Calculated properties

| Compound | Symmetry | Functional | Result |
|---|---|---|---|
| MgHf2C | R-3m | r2SCAN | states at the Fermi level per eV per atom of its element (Hf 5d) 0.61; states at the Fermi level per eV per atom of its element (C 2p) 0.12 |
| Mn2Ga2S5 | P-3m1 | r²SCAN+rVV10 | distance to the next valence band of its spin 0.34 eV |